Computed values

amorphous InGaZnO4, In atom (neighbours O at 2.05, 2.10, 2.11, 2.25, 2.33 and 2.64 Å; nearest metal Zn at 3.12 Å; 3.57 Å from the defect) at interstitial H (charge 0; as H on metal; nearest metals Zn at 1.7 Å, Zn at 2.7 Å, Zn at 2.8 Å, Ga at 2.9 Å and Zn at 3.0 Å)
functional: HSE06 on r²SCAN geometries
remark: a learned potential made the glass; this form is never the stable one in HSE06
s-like net spin within the atom's PAW radius: -0.001 electrons
p-projected spin density integrated over the atomic PAW sphere: -0.001 electrons
n_d↑ − n_d↓ in the atom's PAW sphere: 0.000 electrons